DFT results

## monoclinic Al2InGa3Sb6 in #5
DFT-r2SCAN results
remark: doubtful: it includes the strain energy of another functional's geometry
energy of mixing ΔE_mix (reference states: InGaSb2 and AlGaSb2, both in space group C222): -0.799 meV/atom